DFT results

Pd₄Sn₃Ge (#6) was studied in DFT (r2SCAN), where its field gradient Vzz (Ge) equals 6.02 ×10²¹ V/m², its field gradient's asymmetry (Ge) equals 0.82, its quadrupole coupling size (Ge) equals 28.5 MHz and its highest NQR line (Ge) equals 4.48 MHz.
PbMgCdBr6 (P-31c) was studied in r2SCAN+rVV10, where its energy above hull equals 38 meV/atom, its cohesive energy equals 2.92 eV/atom, its density equals 5.02 g/cm³ and its formation energy with spin-orbit coupling equals -1.199 eV/atom.
Ba5B4TeO14 (P4/mnc) was studied in DFT (r2SCAN), where its electrons per atom (filled shells, Te 5p) equals 1.3, its band centre from the valence band top (filled shells, Te 5p) equals -5.91 eV, its electrons per atom (filled shells, O 2p) equals 5.1 and its band centre from the valence band top (filled shells, O 2p) equals -2.32 eV.
BaIrIn₆ (#123) was studied in DFT (r2SCAN), where its states at Fermi level with spin-orbit coupling equals 0.37 per eV per atom.
Within DFT (r2SCAN), Ag3AsO4 (R3c) is found to have a mean Bader basin volume (Ag) of 18.8 Å³, a mean Bader basin volume (As) of 7.7 Å³ and a mean Bader basin volume (O) of 12.9 Å³.
Within DFT (r2SCAN), La₂ZnAl₇ (#99) is found to have a colour CIELAB (L*) of 82, a colour CIELAB (a*) of 1, a colour CIELAB (b*) of -1 and a colour CIELAB (C*) of 1.
La₄CoAg₂ (#12) was studied in DFT (r2SCAN), where its formation energy equals -0.1 eV/atom.
Within DFT (r2SCAN), Ni9IrPt2 (P4/mmm) is found to have a mean Bader charge (Ni) of 0.22 e, a mean Bader charge (Ir) of -0.54 e and a mean Bader charge (Pt) of -0.70 e.